1. MFM capacitor at V = 0 (film: Pca21 Hf0.5Zr0.5O2 (001), both electrodes: Mo (110)), 8 cation planes thick, ordered alloy, bcc Mo strained to fit the film, abrupt single-domain model, polarization counted from cubic fluorite, with 1/2 O removed and 1/2 N added for each outermost cation at its top interface: LDA on r²SCAN+rVV10 geometries (remark: not checked against measurements) difference in electron barrier height averaged over both contacts (upward minus downward polarisation) 0.02 eV, ΔE (P_up state minus P_down state) -0.17 J/m^2